TiVMoCo (space group F-43m) / SCAN / mean density of states in a window of roughly ±0.2 eV centred on EF 0.582 states/eV per atom / ⟨vF⟩ 2.473 10⁵ m/s
InGa3AsP3 (space group R3m) / DFT-PBEsol / lowest optical phonon frequency at Γ (imaginary shown as negative) 48.44 cm^-1
MgZnO2 (space group R-3m) / DFT-r2SCAN / E − E(P-6m2) -9.52 meV per atom
BaLaCoO4 (space group I4mm) / PBEsol+SOC / mean density of states in a window of roughly ±0.2 eV centred on EF 0.384 states/eV per atom / largest on-site spin moment 1.966 Bohr magnetons / maximum absolute local orbital moment 0.069 Bohr magnetons
Na2AuPO4 (space group I-42m) / DFT-HSE06 / calculated Eg (direct) 3.002 eV
Cd2Hg4SeS5 (space group Cm) / AM05 / average volume per atom 25.6 Å³/atom
PtNiCu2 (space group I-4m2) / EAM (force field) (remark: without LO-TO splitting) / maximum zone-center phonon frequency (no LO-TO splitting) 278 cm^-1
Ru2Cu2Co (space group Immm) / DFT-PBEsol / total magnetic moment per atom 0.16 Bohr magnetons per atom
MgSnO3 (space group P21/m), on the lattice of MgGeO3 / HSE06+D3 / calculated E_gap 3.27 eV [observed: MgSnO3 (phase not stated): optical gap = 3.38 eV (film, direct allowed, spray-deposited from 1:1 Mg:Sn solution, annealed at 500 C, Tauc plot)]
W2CuAl (space group Pmmm), on the lattice of Ti2CuAl / DFT-HSE06 / mean density of states in a window of roughly ±0.2 eV centred on EF 0.445 states/eV per atom / ⟨vF⟩ 5.492 10⁵ m/s
CrAu3 (space group Pm-3m) / DFT-PBEsol / mean density of states in a window of roughly ±0.2 eV centred on EF 0.490 states/eV per atom / ⟨vF⟩ 4.708 10⁵ m/s / spin polarization near the Fermi level 2.16 % / G_Hill 27.40 GPa / Young's modulus E in the Hill approximation 77.72 GPa / C11 179.1 GPa
spinel MgV2O4 (space group Fd-3m), +1.6% uniaxial strain along [001], other dimensions held / DFT-PBEsol (remark: not the ground state) / total magnetic moment per atom 0.55 Bohr magnetons per atom
SrCaAg2 (space group P4/mmm) / DFT-PBEsol / basal-plane ρλ 10.96 10⁻¹⁶ Ω m² / ρ0λ along c 11.23 10⁻¹⁶ Ω m² / νH 0.298 / longitudinal wave speed cL in a polycrystal 3.301 km/s / polycrystalline shear wave velocity 1.772 km/s / θD^el 198.2 K
NaInZrSe3 (space group P21/m) / DFT-HSE06 / calculated Eg (direct) 1.111 eV
cadmium cyanamide (CdCN2) (space group R-3m), +1.5% uniaxial strain along [11-20], other dimensions held / HISS / calculated E_gap 4.22 eV
RbSnInBr5Cl (space group P1) / DFT-HSE06 (remark: doubtful: the cells may differ in a second way, such as a distortion that only some of them made, so their differences needn't come from the stated change) / max. Γ phonon freq. (computed cell) 241.3 cm^-1